DFT-PBEsol gives diffusion of Rh-site Mn via Rh vacancies in rhodium metal (Rh) (path: the lowest for long-range travel) (remark: a rival form or path lies close; it may have changed its form; this method missed its lab check) an activation energy for migration in the most favorable orientation, (111) biaxial strain of -2% of 1.833 eV.

DFT-PBEsol gives diffusion of interstitial He in aluminum (Al) (path: the lowest for long-range travel) (remark: a rival form or path lies close; it may have changed its form; this method missed its lab check) an activation energy for migration in the most favorable orientation, (111) biaxial strain of -2% of 0.052 eV.